Within DFT (r2SCAN), a neutral Sn vacancy (4-fold site) in spinel Sn3N4 [Fd-3m] (28-atom cell, Sn-rich) is found to have a defect formation energy of 8.14 eV.

Within DFT-PBE, tungsten on the tantalum site in scandium tantalate (ScTaO₄) [I4₁md] (1 in 6) is found to have a net spin moment of the cell of 1 μB and a largest spin moment on one atom of 0.334 μB.

Within DFT (LDA), the 3C-aluminum nitride(110) surface (9.3 Å film) is found to have an electron affinity of 3.37 eV. When AlN (wurtzite, P63mc) is measured, the electron affinity is 1.9 eV (298 K).

A neutral vacancy on the calcium sublattice (6-fold site) in Ca₃BAsO₃ [P6₃/mmc] (48-atom cell, from the pure elements) was studied in vdW-DF (remark: doubtful: it includes the strain energy of another functional's geometry), where its defect formation energy equals 5.59 eV.

Within MACE-MPA-0+D3(BJ) (machine-learned potential), Si2GeO6 [C222] is found to have a volume of 14.6 Å³/atom.

Within DFT (LDA), HfZrTi2Si8 [Cm] (remark: doubtful: it includes the strain energy of another functional's geometry) is found to have an energy of mixing from HfTiSi4 and ZrTiSi4 in the Amm2 structure of 0.198 meV/atom.

The (11-20) surface of Al2GaP2As [P3m1] (5.9 Å film) was studied in HSE06+D3(BJ), where its electron affinity equals 4.83 eV.

Within DFT-PBE, AlIn₅N₆ [P31m] is found to have a lattice constant a of 6.064 Å, a lattice constant c of 5.657 Å, a density of 6.314 g/cm³, a mean distance to the nearest neighbour of 2.063 Å and a mean distance from In to its 4 nearest neighbours of 2.184 Å.

Within SCAN, the (010) surface plane of lead sulfite (PbSO₃) [P2₁/m] (10.6 Å film) is found to have an electron affinity of 3.06 eV.

the WMo(010) surface [Cmmm] (11.1 Å film) was studied in EAM (force field), where its surface energy equals 2.38 J/m2.

Within rev-vdW-DF2, a freestanding sheet of Fe₂AsI [P4mm] (3 layers) is found to have a net moment of 1.16 μB/atom.

Within DFT-PBEsol, zinc on the indium site (site 1 of 3) in Au₂In₃Sb [R3m] (1 in 12) is found to have a lattice constant a of 4.611 Å, a lattice constant c of 23.04 Å, a mean distance from the doped site to its 10 nearest neighbours of 3.059 Å and a change in volume per atom of -1.491 %.

Within SCAN, In₄PN₃ [P4̄3m] is found to have a computed gap between filled and empty levels of 0.000 eV.

The (100) surface of TaW [Cmmm] (8.0 Å film) was studied in DFT (r2SCAN), where its surface energy equals 3.62 J/m2.

Within DFT-PBE, β-thallium is found to have a lattice constant a of 3.974 Å, a density of 10.81 g/cm³, a mean distance to the nearest neighbour of 3.442 Å and a shortest distance between two atoms of 3.442 Å. In the lab, it shows a = 3.875 Å (β, bcc (A2)) and a density of 11.75 g/cm³ (β, bcc, high-temperature phase, actual measurement temperature unclear).

Within rSCAN, LiAg₂ [P3̄m1] is found to have a computed band gap of 0.00 eV.

Lead on the aluminum site (next to 1 As and 3 P) in Al₂PAs [R3m] (under -1.2% of biaxial strain in the (0001) plane ({111} on the underlying cubic axes), 1 in 14) was studied in HSEsol (remark: doubtful), where its net spin moment of the cell equals 0.000 μB and its largest spin moment on one atom equals 0.000 μB.

Within DFT-PBE, chalcopyrite copper gallium sulfide is found to have a computed band gap of 0.67 eV. In experiments on it, the band gap is 2.4 eV (chalcopyrite, direct).

Within PET-OMAD-S (machine-learned potential), nitrogen on the carbon site in silicon carbide (SiC) [Imm2] (under +2.25% of biaxial strain in the (110) plane, 1 in 16) is found to have a substitution energy of -1.38 eV.

The (001) surface plane of strontium chromate (SrCrO₄) [P2₁/c] (10.3 Å film) was studied in DFT-PBEsol (remark: doubtful), where its electron affinity equals 4.85 eV.

Within PET-MAD-S 1.6 (machine-learned potential), the Ti₃CN₂(001) surface [Immm] (9.1 Å film) is found to have a surface energy of 3.00 J/m2.

Within PET-OMAD-S+D3(BJ) (machine-learned potential), Bi₃SbSe₃Te₃ [Pm] is found to have a volume of 28.7 Å³/atom.

the orthorhombic lithium thiogallate(010) surface (11.8 Å film) was studied in DFT-PBEsol, where its mean distance to the nearest neighbour equals 2.287 Å, its distance between the film's outermost nuclei equals 10.42 Å and its shortest distance between two atoms equals 2.151 Å.

A neutral vacancy on the silicon sublattice in indium disilicate (In₂Si₂O₇) [C2/m] (33-atom cell, from the pure elements) was studied in DFT-PBE, where its defect formation energy equals 14.89 eV.